{"formula": "a-InGaZnO (In:Ga:Zn = 5:1:6)", "case": "In atom (bonded to 5 O; 2.76 Å from the defect) at an O vacancy holding one H (charge +1; as H on metal; the missing O was bonded to 3 In and 1 Zn; nearest metals Zn at 2.0 Å, In at 2.3 Å, In at 2.4 Å, In at 2.8 Å and In at 2.8 Å)", "xc": "LAK on r2SCAN geometries", "remark": "such values missed their lab check, which had only other elements; a learned potential made the glass; the sign means little, as η is near 1", "¹¹⁵In quadrupole coupling C_Q (eQV_zz/h) [MHz]": -151}